Calculated properties

* amorphous Ga-Zn mixed oxide with a molar Ga-to-Zn ratio of 1:5, hydroxyl's O at interstitial H (charge +1): LAK with a full core hole on r²SCAN geometries (remark: such values missed their lab check; a learned potential made the glass; some sites include a lasting rearrangement of the glass) site-averaged oxygen K-edge X-ray absorption centroid shift (28 sites, each referenced to the same atom without the defect) 0.89 eV, O K-edge absorption centroid shift relative to the same atom without the defect, minimum over 28 sites 0.50 eV, O K-edge XANES centroid shift vs. the same atom without the defect (max of 28 sites) 1.42 eV, 1σ width of the distribution of O K-edge absorption centroid shifts over 28 sites 0.24 eV, O K-edge absorption centroid shift relative to the same atom without the defect, averaged over the 5 sites coordinated by 1 Ga and 2 Zn 0.89 eV, shift of the O K-edge absorption centroid relative to the same atom without the defect, mean over the 19 sites bonded to 3 Zn 0.87 eV
* a-In–Ga–Zn–O with cation ratio In:Ga:Zn = 2:1:1, hydroxyl's O at interstitial H (charge +1): r²SCAN with a full core hole (remark: such values missed their lab check; a learned potential made the glass; some sites aren't minima in HSE06; some sites include a lasting rearrangement of the glass) site-averaged oxygen K-edge X-ray absorption centroid shift (33 sites, each referenced to the same atom without the defect) 0.97 eV, O K-edge absorption centroid shift relative to the same atom without the defect, minimum over 33 sites 0.59 eV, O K-edge XANES centroid shift vs. the same atom without the defect (max of 33 sites) 1.31 eV, 1σ width of the distribution of O K-edge absorption centroid shifts over 33 sites 0.18 eV, O K-edge absorption centroid shift relative to the same atom without the defect, averaged over the 7 sites coordinated by 2 In and 1 Zn 1.05 eV, shift of the O K-edge absorption centroid relative to the same atom without the defect, mean over the 8 sites bonded to 3 In 0.90 eV
* amorphous In-Zn mixed oxide with a molar In-to-Zn ratio of 1:1, O atom (of those within 4 Å) whose 1s level changes most at an O vacancy (charge +2): LAK with a full core hole on r²SCAN geometries (remark: such values missed their lab check; a learned potential made the glass; some sites aren't minima in HSE06; some sites include a lasting rearrangement of the glass) site-averaged oxygen K-edge X-ray absorption centroid shift (32 sites, each referenced to the same atom without the defect) -0.07 eV, O K-edge absorption centroid shift relative to the same atom without the defect, minimum over 32 sites -0.76 eV, O K-edge XANES centroid shift vs. the same atom without the defect (max of 32 sites) 0.35 eV, 1σ width of the distribution of O K-edge absorption centroid shifts over 32 sites 0.25 eV, O K-edge absorption centroid shift relative to the same atom without the defect, averaged over the 9 sites coordinated by 2 In and 2 Zn -0.07 eV, shift of the O K-edge absorption centroid relative to the same atom without the defect, mean over the 4 sites bonded to 3 In 0.11 eV
* amorphous InGaZnO4, O atom (of those within 4 Å) whose 1s level changes most at an O vacancy (charge +2): LAK with a full core hole on r²SCAN geometries (remark: such values missed their lab check; a learned potential made the glass; some sites include a lasting rearrangement of the glass) shift of the O K-edge absorption centroid relative to the same atom without the defect, mean over the 3 sites bonded to 3 In 0.03 eV, O K-edge absorption centroid shift relative to the same atom without the defect, averaged over the 7 sites coordinated by 1 In and 2 Ga -0.14 eV, shift of the O K-edge absorption centroid relative to the same atom without the defect, mean over the 8 sites bonded to 1 In, 1 Ga and 1 Zn 0.02 eV
* amorphous In-Ga mixed oxide with a molar In-to-Ga ratio of 1:1, hydroxyl's O at interstitial H (charge +1): LAK with a full core hole on r²SCAN geometries (remark: such values missed their lab check; a learned potential made the glass; some sites include a lasting rearrangement of the glass) site-averaged oxygen K-edge X-ray absorption centroid shift (32 sites, each referenced to the same atom without the defect) 1.04 eV, O K-edge absorption centroid shift relative to the same atom without the defect, minimum over 32 sites 0.62 eV, O K-edge XANES centroid shift vs. the same atom without the defect (max of 32 sites) 1.39 eV, 1σ width of the distribution of O K-edge absorption centroid shifts over 32 sites 0.21 eV, shift of the O K-edge absorption centroid relative to the same atom without the defect, mean over the 5 sites bonded to 2 In 0.93 eV, O K-edge absorption centroid shift relative to the same atom without the defect, averaged over the 9 sites coordinated by 2 In and 1 Ga 1.01 eV